Compound  System  Functional  Remark  E$_B$ for F relative to F_i 8.4 Å into GaAs (E$_F$ at GaAs VBM, E$_B$ > 0 bound) [eV]  E$_{bind}$(F) w.r.t. F_i 8.4 Å into GaAs, positive if bound, E$_F$ = E$_{midgap}$ of GaAs [eV]  E$_{bind}$(F) w.r.t. F_i 8.4 Å into GaAs, positive if bound, E$_F$ at CBM(GaAs) [eV]
Ga dangling bond (backed by two As and one O) with added F near the interface of Al2O3 on Ga-terminated GaAs(001)  0.7 Å into the GaAs from interface 1, the upper cation-terminated (001) face of GaAs against Al2O3  HSE06  one site in one model; the site was built around H, so may be tight; a lower structure may be missing; the passivant also bonds to other atoms; not checked against measurements  2.15  2.50  2.26